{"formula": "pristine surface of amorphous InGaZnO4", "case": "surface Zn atom (bonded to 3 O, and to Br of the adsorbate; 1.5 Å below the adsorbate-free surface's top heavy atom; one of 2 alike) beside reacted HBr (split into Br (on Zn) and H (on O)), θ = 0.86 nm⁻²", "xc": "r2SCAN on r2SCAN+rVV10 geometries", "remark": "one small patch, and a learned potential made the glass; other products may be lower", "net Bader charge of the zinc atom in the ground state [e]": 1.24, "final-state partial charge on Zn from Bader analysis, including the charge of the core hole [e]": 1.80}